Bi2NaNbO6 [P2_1/c], (0 1 0)-oriented surface, 6.0 Å slab by r2SCAN+D3(BJ)-ATM → surface energy σ 0.70 J/m2
As2Cs4Zn [R-3m], (11-20)-oriented surface, 9.2 Å slab by HISS+SOC (remark: doubtful: it includes the strain energy of another functional's geometry) → surface energy σ 0.24 J/m2
Au3In2Pt [C2/m], (1 0 0)-oriented surface, 6.3 Å slab by r2SCAN → surface energy σ 0.92 J/m2
Co3Ni3Pt [P6_3/m], (0001)-oriented surface, 8.2 Å slab by PBEsol → surface energy σ 2.26 J/m2
Co3Fe4 [I4/mmm], (1 0 0)-oriented surface, 5.6 Å slab by r2SCAN → surface energy σ 2.87 J/m2
CoRuSc2 [Fm-3m], (1 1 0)-oriented surface, 8.8 Å slab by HSE06 (remark: doubtful: it includes the strain energy of another functional's geometry) → surface energy σ 2.20 J/m2
AtBa2N2 [C2/c], (0 1 0)-oriented surface, 4.4 Å slab by PBEsol → surface energy σ 0.44 J/m2
AlCu2Pt [I-4m2], (1 0 0)-oriented surface, 3.7 Å slab by SevenNet-l3i5 (machine-learned potential) → surface energy σ 1.57 J/m2